Q: What does r2SCAN give for PdPt4 (C2/m)?
A: The minimum first-shell coordination distance d_min of Pd is 2.771 Å and the maximum first-shell bond length around palladium is 2.796 Å.

Task: estimate the r2SCAN result for Zn₆Pd₂Pt (C2/m).
Answer: minimum first-shell coordination distance d_min of Pd 2.557 Å and maximum first-shell bond length around palladium 2.889 Å